Formula & Case & Theory & Remark & Result \\
\hline
Ge & complex of an oxygen interstitial and a hydrogen interstitial, at the measured lattice, charge +1, atom: Ge with 1 O at 1.91 Å and 3 Ge at 2.42 to 2.44 Å, 1.9 Å from the defect & r2SCAN ΔSCF & such values missed their lab check; one k-point can split like atoms by about 0.3 eV & Ge 2p initial-state CLS vs. defect-free bulk 0.65 eV; final-state relaxation contribution to the Ge 2p BE shift from the perfect-lattice value 0.18 eV \\
reaction Mo((CH3)3CN)2(NH)* → Mo((CH3)3CN)2N* + H* on Mo/N-terminated β-Mo2N(001) & - & RPBE//rev-vdW-DF2 & this method puts whole depositions too far uphill; the program warned about an electronic state & surface reaction energy ΔE, each adsorbate in its own cell 0.28 eV \\
pristine Ru(0001) & reaction Ru(tmm)(CO)3 → Ru(tmm)(CO)2* + CO* (Ru(tmm)(CO)3 = tricarbonyl(trimethylenemethane)ruthenium) at a full inhibitor layer of trimethoxy(propyl)silane (bound by Si(nPr)(OMe)3 → SiC6H15O3* + ½ H2; 1.9 per nm²), A = 1.57 nm², P = 10 Pa & transition-state theory on rev-vdW-DF2//r2SCAN+rVV10 & not checked against measurements; from a constrained structure, not a true saddle; the inhibitors move aside, over an unknown barrier; the top may be a constrained point on the way into the layer; with estimated vibrations & log10 of the forward rate constant from the adsorbed state (s⁻¹) at 250 °C -0.1 \\
oxygen vacancy near the SiO$_{2}$/Si(111) interface & interface 2, depth 2.2 Å into a-SiO$_{2}$, 2 silicon neighbors & HSE06 & one site in one model; this method missed its lab check & a$_{iso}$ (29Si, atom with the most spin, q = +1) -1264.0 MHz \\